InS, sheet, -0.75% uniaxial strain in its plane, at right angles to a shortest lattice vector | PET-OMAD-S (machine-learned potential) | lowest optical-branch frequency at the BZ center (negative for an imaginary mode): 31.62 cm^-1
tetragonal YOCl | GGA-PBEsol | lowest optical-branch frequency at the BZ center (negative for an imaginary mode): 98.52 cm^-1 | orientationally averaged electronic relative permittivity ε_r,∞: 4.423 | n_avg (long-wavelength limit, mean over directions): 2.103 | birefringence (n_e − n_o): -0.063
Cd2ZnN2 [I4/mmm] | PET-MAD-S 1.6 (machine-learned potential) | lowest optical-branch frequency at the BZ center (negative for an imaginary mode): 78.17 cm^-1
willemite-II Si3N4, uniaxial strain ε = -2% along [111] | PET-OMAD-S (machine-learned potential) | lowest optical-branch frequency at the BZ center (negative for an imaginary mode): 263.6 cm^-1
MgZnSe2 [R-3m], at 0.5 GPa | GGA-PBE | lowest optical-branch frequency at the BZ center (negative for an imaginary mode): 43.68 cm^-1
InGaSb2 [P3m1] | r²SCAN | lowest optical-branch frequency at the BZ center (negative for an imaginary mode): 34.70 cm^-1
Hf3Zr2C5 [C2/m] | PET-OMat-S (machine-learned potential) | lowest optical-branch frequency at the BZ center (negative for an imaginary mode): 125.5 cm^-1
Cs2GeCl6 [Fm-3m], -2.25% biaxial strain in the (001) plane | GGA-PBE | lowest optical-branch frequency at the BZ center (negative for an imaginary mode): 47.48 cm^-1
CaCdAsI [Pmm2] | PET-MAD-S 1.6 (machine-learned potential) | lowest optical-branch frequency at the BZ center (negative for an imaginary mode): 29.85 cm^-1
SnReS4 [P-6m2] | PBE+D3(BJ) | lowest optical-branch frequency at the BZ center (negative for an imaginary mode): 32.01 cm^-1
RhSn [P63/mmc] | GGA-PBEsol | lowest optical-branch frequency at the BZ center (negative for an imaginary mode): 138.1 cm^-1
NbWS4 [P-6m2], +1% biaxial strain parallel to (0001) | GFN1-xTB (tight binding) | lowest optical-branch frequency at the BZ center (negative for an imaginary mode): 14.12 cm^-1
B2 NiAl, uniaxial strain ∥ [001]: +3.6%, transverse dimensions constant | MACE-MPA-0 (machine-learned potential) | lowest optical-branch frequency at the BZ center (negative for an imaginary mode): 249.6 cm^-1
In4AsSb3 [P-4m2], pressurized to 3 GPa | PBE+D3(BJ) | lowest optical-branch frequency at the BZ center (negative for an imaginary mode): 22.16 cm^-1
Co10Pd5Ni [Pm] | SevenNet-0 (machine-learned potential) | lowest optical-branch frequency at the BZ center (negative for an imaginary mode): 65.22 cm^-1
K2CaH2Cl2 [P4/mmm] | PBE+D3(BJ) | lowest optical-branch frequency at the BZ center (negative for an imaginary mode): 51.31 cm^-1
NaY2CuS4 [Cmcm] | GGA-PBEsol | lowest optical-branch frequency at the BZ center (negative for an imaginary mode): 32.87 cm^-1
Pb2CrReO6 [Fm-3m] | SevenNet-l3i5 (machine-learned potential) | lowest optical-branch frequency at the BZ center (negative for an imaginary mode): -115.3 cm^-1
MgZnO2 [Cmmm], -1.6% biaxial strain parallel to (001) | PET-OMAD-S (machine-learned potential) | lowest optical-branch frequency at the BZ center (negative for an imaginary mode): 62.74 cm^-1
GeSi3 [Pmn21], +3% biaxial strain in the (010) plane, other dimensions held | GGA-PBEsol | lowest optical-branch frequency at the BZ center (negative for an imaginary mode): 97.34 cm^-1
Fe2CoNi2 [I4mm] | EAM (force field) (remark: doubtful: it relaxed to a cell whose proportions differ from the given one's by over 8%) | lowest optical-branch frequency at the BZ center (negative for an imaginary mode): 159.6 cm^-1
SnZnTe2, two-dimensional (2D) nanosheet, ε_biax = -1.5% in plane | GGA-PBEsol | lowest optical-branch frequency at the BZ center (negative for an imaginary mode): 25.31 cm^-1
BaPbRu2O6 [Imm2] | MACE-MPA-0 (machine-learned potential) | lowest optical-branch frequency at the BZ center (negative for an imaginary mode): 18.38 cm^-1
InGa3TeSe3 [P3m1], -1.5% biaxial strain parallel to (0001) | r2SCAN+rVV10 | lowest optical-branch frequency at the BZ center (negative for an imaginary mode): 17.51 cm^-1
Zn4Te3Se [Pm-3m] | SevenNet-l3i5 (machine-learned potential) | lowest optical-branch frequency at the BZ center (negative for an imaginary mode): -91.13 cm^-1
CdZnTe2 [R3m] | DFT-LDA | lowest optical-branch frequency at the BZ center (negative for an imaginary mode): 33.90 cm^-1
GaScN2 [P3m1] | MACE-MPA-0 (machine-learned potential) | lowest optical-branch frequency at the BZ center (negative for an imaginary mode): 119.6 cm^-1
LiGaS2 [R-3m] | PET-OMat-S (machine-learned potential) | lowest optical-branch frequency at the BZ center (negative for an imaginary mode): 141.6 cm^-1
pyrochlore Lu2Hf2O7 | SevenNet-0 (machine-learned potential) | lowest optical-branch frequency at the BZ center (negative for an imaginary mode): -50.70 cm^-1
AgCu5Al2 [R-3m] | EAM (force field) | lowest optical-branch frequency at the BZ center (negative for an imaginary mode): 69.72 cm^-1
HfCo2 [Fd-3m], pressurized to 12 GPa | DFT-LDA | lowest optical-branch frequency at the BZ center (negative for an imaginary mode): 110.8 cm^-1
hcp Ni, -2.4% biaxial strain parallel to (11-20) | r²SCAN | lowest optical-branch frequency at the BZ center (negative for an imaginary mode): 111.6 cm^-1